Computed values

| formula | symmetry | functional | result |
|---|---|---|---|
| W3Rh2Ir3 | Immm | DFT (r2SCAN) | W 5d projected DOS at the Fermi level (states/eV per W atom) 0.62; Rh 4d projected DOS at the Fermi level (states/eV per Rh atom) 0.43; Ir 5d projected DOS at the Fermi level (states/eV per Ir atom) 0.43 |
| orthorhombic La$_2$Mg$_4$CoPd intermetallic | Amm2 | DFT (r2SCAN) | Co-site V$_{zz}$ -4.49 ×10²¹ V/m²; η of the EFG at Co 0.40; Co NQCC (absolute value) 45.6 MHz; Co NQR frequency ν$_{NQR}$ (highest line) 9.62 MHz; Pd-site V$_{zz}$ 13.1 ×10²¹ V/m²; η of the EFG at Pd 0.51 |